Calculated properties

rhombohedral YGdP2 [R-3m], ε_biax = +1.2% in the (0001) plane
functional: DFT (PBEsol)
volume: 22.6 Å³ per atom

orthorhombic NbVO4 [Cmm2], 120° spiral spin structure
functional: HSE06 hybrid DFT
magnetic moment: 0.00 μB per atom

monoclinic SnAl2ZnN4 [Pm], ordering with Pm symmetry, 46% of pairs unlike
functional: r2SCAN meta-GGA
volume: 11.9 Å³ per atom

monoclinic ZrAgPO5 [C2/c]
functional: r2SCAN meta-GGA
electron effective mass: 0.55 electron masses

monoclinic IrCe2Ge [P2_1/m]
functional: rMS-RPBEl
remark: doubtful: it includes the strain energy of another functional's geometry
formation energy: -0.74 eV per atom

orthorhombic lead(II) zirconate [Amm2], +1.5% uniaxial deformation along [001], cell otherwise fixed
functional: DFT (PBEsol)
electron effective mass: 0.35 electron masses

tetragonal Sn3MgN4 [I4/mmm]
functional: WC
formation energy: -0.14 eV per atom

face-centered cubic elemental rhodium, under biaxial strain of +2% in the (110) plane, other dimensions fixed
functional: HSE06 hybrid DFT
density of states within about 0.2 eV of the Fermi level: 0.920 states/eV per atom
mean Fermi velocity: 7.704 10⁵ m/s
energy relative to the unstrained cell: 22.10 meV/atom
mean in-plane stress, positive in tension: 12.45 GPa